Calculated properties

We ran r2SCAN on the (11-20) surface plane of CuSe$_{2}$Y (P3m1, no. 156) (8.1 Å film) and found that its electron affinity is 3.0 eV.

We ran rVV10 on a sheet of CoO8Cl2 (R-3) (1 layer) (remark: doubtful) and found that its mean electron effective mass is 6.96 m_e.

When the Vac$_{Ru}^{0}$ defect in Al$_{4}$Ni$_{2}$PtRu (P4mm, no. 99) (32-atom cell, from the pure elements) is calculated with r2SCAN, the formation energy is 2.0 eV.

We ran r2SCAN on the P$_{S}$ defect (site 2 of 3) in ordered Cd$_{0.6}$Zn$_{0.4}$S (C2, no. 5) (10% P) and found that its lattice constant a is 12.57 Å, its lattice constant b is 5.697 Å, its lattice constant c is 8.898 Å, its mean distance from the doped site to its 4 nearest neighbours is 2.410 Å and its change in volume per atom is 0.082 %.

When the (11-20) surface plane of BiLa$_{2}$Te (R-3m, no. 166) (9.2 Å film) is calculated with r2SCAN+D4, the theoretical band gap is 0.0 eV.

We ran MS-PBEl on a neutral Cd-on-Zn antisite (site 1 of 2) in CdZn2Te3 (C2221) (24-atom cell, from the pure elements) (remark: doubtful: it includes the strain energy of another functional's geometry) and found that its formation energy is 0.1 eV.

When the Lu$_{La}$ defect in B$_{4}$Co$_{4}$La (P4$_{2}$/n, no. 86) (1 in 4) is calculated with PBEsol, the substitution energy is -0.6 eV.

We ran r2SCAN on the Vac$_{P}^{0}$ defect in Ga$_{4}$In$_{2}$PSb$_{5}$ (P3m1, no. 156) (48-atom cell) (remark: doubtful: the moment doesn't fit the electron count, so bands are partly filled on this k-mesh) and found that its net spin moment of the cell is 0.771 μB and its largest spin moment on one atom is 0.083 μB.